Mg2ZnCl6 (space group No. 12), +2% biaxial strain parallel to (001), zero out-of-plane strain; PBE+D3(BJ); strain energy: 4.343 meV atom⁻¹; average in-plane stress (tensile positive): 1.744 GPa
TiPtS2Se2 (space group No. 12); PBE+D3(BJ); E_form: -0.76 eV per atom
ordered In0.25Ga0.5Al0.25Sb (space group No. 25), -2.25% (100) biaxial strain; SevenNet-0 (machine-learned potential); atomic volume: 31.0 Å3/atom
chromium trifluoride (space group No. 167), AFM, alternating (0001) planes; DFT (PBEsol); atomic volume: 11.6 Å3/atom